DFT results

According to DD-r2SCANH with spin-orbit coupling, Cu2Cd2Zn2GeS7 [Imm2] has a difference between the lowest direct and fundamental band gaps (E_dir − Eg) in DD-r2SCANH of 0.00 eV.
According to r2SCAN meta-GGA, SrRhO3 [Pnma, No. 62] has a net spin moment of 0.20 μB per atom.
At the r2SCAN+rVV10 level, Ca4CuB3N6 [Im-3m, No. 229] shows a density of 3.17 g/cc, an energy relative to the most stable decomposition products of 117 meV per atom and a cohesive energy of 5.48 eV per atom.
At the r2SCAN meta-GGA level, the (0001) surface of BaHf12P15 [P-62m, No. 189] shows a work function of 2.43 eV.
At the r2SCAN meta-GGA level, CrRu12Ge10As [P3, No. 143] (remark: the magnetic order is undecided) shows a largest site-resolved magnetic moment of 2.73 μ_B, a magnetisation μ0M of 0.10 T and a FM stabilisation energy against the most favourable competing order of 1 meV per magnetic atom.
According to r2SCANh, Ca3Mg45N32 [R3, No. 146] has a formation energy of -0.90 eV per atom.
At the r2SCAN+rVV10 level, YThO3I [P-3m1, No. 164] shows a self-trapping energy of the hole polaron of 0.18 eV and a hole polaron level above the VBM of 1.02 eV.
According to r2SCAN meta-GGA, Hf6Ta3Sn4C6 [R-3m, No. 166] has an average volume per atom of 15.7 Å³/atom.